{"compound": "trigonal tungsten semicarbide", "space_group": "P-31m, #162", "system": "solute Na atoms, rich limits set by the pure elements or spontaneous vacancies, ignoring other compounds", "method": "PBEsol on r2SCAN geometries", "remark": "the same calculation in r2SCAN missed its lab check", "Q (V_W mechanism, equilibrium, W-rich, from the most stable site) [eV]": 5.14, "equilibrium activation energy for diffusion by the W vacancy mechanism, relative to its most stable site (C-rich limit) [eV]": 5.04}
{"compound": "tetragonal tungsten disilicide", "space_group": "I4/mmm, #139", "system": "solute Fe atoms, rich limits set by the pure elements or spontaneous vacancies, ignoring other compounds", "method": "r²SCAN", "remark": "this method missed its lab check; may not be converged with the cell's size; this route is in doubt", "Q (V_W mechanism, equilibrium, W-rich, from the most stable site) [eV]": 10.40, "equilibrium activation energy for diffusion by the W vacancy mechanism, relative to its most stable site (Si-rich limit) [eV]": 9.30}